Sc3Cu (space group #62) was studied in r2SCAN, where its volume per atom equals 20.9 Å^3/atom.
Within r²SCAN with the coupling to phonons, Ti3N2 (space group #167) is found to have a γ (r2SCAN, with SOC correction if any) of 6.08 mJ/(mol K²).
Within r²SCAN+rVV10, AgTe5 (space group Cmcm) is found to have a bulk elastic modulus of 52 GPa.
CdCN2 (space group #166) (temperature: 300, grain: 20, mass of: Cd, mass: 24.3) was studied in Boltzmann equation in the hybrid HSE06, with Cd's mass set to 24.3, where its proportion of lattice thermal conductivity due to interband phonon tunnelling at 300 K (Boltzmann transport, HSE06, modified mass for one element) equals 4.55 %, its proportion of heat-carrying phonon scattering due to 4-phonon interactions at 300 K (Peierls-Boltzmann equation, HSE06 hybrid functional, one element assigned a different mass) equals 28.7 %, its median mean free path for heat conduction at 300 K from the phonon Boltzmann equation with HSE06 and a modified mass for one element equals 10.2 nm, its a-axis lattice thermal conductivity at 300 K (BTE, HSE06, atomic mass of one element modified) equals 6.22 W/(m·K), its κph,b (300 K, HSE06 BTE, modified mass for one atomic species) equals 6.22 W/(m·K) and its c-axis lattice thermal conductivity κl at T = 300 K from Boltzmann transport with the HSE06 hybrid functional and a modified mass for one element equals 10.23 W/(m·K).
Within r2SCAN, the (100) face of BaLaFeO4 (space group #107) is found to have an ionization potential of 3.79 eV.
The (10-10) surface of Sc3CuGa2 (space group P-3m1) was studied in r2SCAN, where its surface energy γ equals 1.44 J m⁻².
InGa3N4 (space group #8) was studied in an independent-particle absorption spectrum (r²SCAN, shifted to G0W0's gap), where its threshold energy hν for an absorption coefficient of 1 per micron equals 2.42 eV, its calculated absorption onset relative to the band gap equals 0.08 eV, its optical birefringence at 589 nm equals 0.035 and its n at 589 nm equals 2.44.
Within r2SCAN, LaPdHg (space group #189) is found to have a heat of formation of -0.79 eV per atom.
Within r2SCAN, the (100) face of Zr4Zn2O (space group #12) is found to have a surface energy γ of 1.57 J m⁻².
Within r²SCAN+U, Cr2UO6 (space group P-31m) is found to have a modulus of rigidity of 88 GPa and an elastic modulus (E) of 234 GPa.
BaNb2O6 (space group #51) was studied in r2SCAN, where its highest zone-centre vibrational wavenumber excluding the longitudinal-optical (LO) shift equals 841 cm⁻¹.
Within r²SCAN+D4, the (0001) face of Sb8S3 (space group #166) is found to have a surface energy γ of 0.19 J m⁻².
Within r2SCAN, Ag2HgGeSeS3 (space group Cm) is found to have a λ (r2SCAN, 0.1 holes/atom) of 0.46, an ω_log (r2SCAN, 0.1 holes/atom) of 7.4 meV, a superconducting critical temperature Tc at a hole doping of 0.1 per atom (anisotropic theory, r2SCAN) of 0.6 K and a SC transition temperature (r2SCAN, hole-doped, 0.1 h⁺/atom) of 0.5 K.
K3AuGe4 (space group Pmmn) was studied in TASK, where its calculated energy band gap equals 1.40 eV.
Within r2SCAN, Sc4GeN3 (space group #194) is found to have a theoretical density of 4.59 g cm⁻³, a formation energy with respect to competing phases of 31 meV/atom, a cohesive energy per atom of 6.12 eV per atom and a density of states at the Fermi level of 0.14 per eV per atom.
Within r2SCAN, HfTaPt6 (space group P63/mmc) is found to have a modulus of rigidity of 113 GPa and an elastic modulus (E) of 297 GPa.
Within strained cells' stresses (r²SCAN+rVV10), SnGeSe2 (space group #26) is found to have a longitudinal elastic constant cl (input to AMSET) of 58 GPa.
HgCd4S5 (space group I-4m2) was studied in HSE06, where its calculated smallest direct gap equals 1.68 eV.
Within PBEsol with the coupling to phonons, with spin-orbit coupling, Ir3Cu (space group #221) is found to have a Sommerfeld constant γ calculated with spin-orbit interaction of 35.89 mJ/(mol K²).
Within evGW0 from r²SCAN, Al2CS (space group R-3m) is found to have an evGW0 direct band gap of 4.74 eV.
Within r2SCAN, ScMn2SiC (space group #63) is found to have a volume per atom of 12.8 Å^3/atom.
GdPd5Al2 (space group #139) was studied in r2SCAN (remark: the magnetic order is undecided), where its net spin moment equals 0.00 Bohr magnetons per atom.
Within Boltzmann equation in r²SCAN, with Pd's mass set to 24.3, MgPdF6 (space group #148) (temperature: 300, mass of: Pd, mass: 24.3) is found to have a relative coherence contribution to the lattice thermal conductivity at 300 K (BTE, r2SCAN, one element's mass changed) of 3.90 %, a relative weight of four-phonon processes in the scattering of heat-conducting phonons at 300 K after changing the mass of one atomic species (r2SCAN Boltzmann transport) of 8.7 %, a κ-weighted median phonon MFP at 300 K with mass substitution on one element (Boltzmann transport, r2SCAN meta-GGA) of 33.9 nm, a r2SCAN phonon thermal conductivity in the a direction at 300 K from Boltzmann transport theory with one element's mass artificially altered of 8.10 W/(m·K), a b-axis lattice thermal conductivity at 300 K (BTE, r2SCAN) with the atomic mass of one element changed of 8.10 W/(m·K) and a κph ∥ c (300 K, phonon BTE, DFT-r2SCAN, modified mass for one element) of 12.02 W/(m·K).
Within r²SCAN+U+rVV10, K2Cu3Ge5O14 (space group #2) is found to have a four-phonon scattering fraction for heat-carrying modes at 300 K from the Boltzmann transport equation with r2SCAN+U of 19.1 % and a r2SCAN+U BTE phonon MFP at 50% thermal conductivity accumulation at 300 K of 20.1 nm.
Within PBEsol, the (010) face of Ba2Sr3Pd (space group #63) is found to have a surface energy γ of 0.35 J m⁻².
Ba2LaTaO6 (space group #12) was studied in r2SCAN, where its heat of formation equals -3.39 eV per atom.
Within r2SCAN, the (102) surface of Ba2Sr2CaTi5O15 (space group Pm) is found to have a surface energy γ of 1.13 J m⁻².
ScZr2N3 (space group #71) was studied in isotropic Eliashberg theory in r²SCAN, where its superconducting Tc within the isotropic approximation to Eliashberg theory equals 3.0 K.
KInO2 (space group #166) was studied in r2SCAN, where its calculated Kane energy at the minimum direct band gap equals 0.00 eV.
Hf2SiN (space group #194) was studied in r2SCAN, where its volume per atom equals 14.8 Å^3/atom.
The (321) face of Zr4CuAl (space group #97) was studied in r2SCAN, where its surface energy γ equals 1.91 J m⁻².
Ag2MgGeTe4 (space group #82) was studied in r2SCAN, where its r2SCAN-calculated ε_inf equals 9.85.